Computed values

crystal & case & functional & mean length of the bonds between the zinc adatom and neighbouring substrate atoms [Å] & mean length of the bonds between zinc in the uppermost layer and neighbouring host atoms [Å] \\
\hline
clean AlN (11-20) & reaction Zn (adatom) + Al (top layer) → Zn (top layer) + Al (adatom) (incorporation of an adatom), 1.07 nm² cell & r2SCAN+rVV10 & 2.55 & 2.21 \\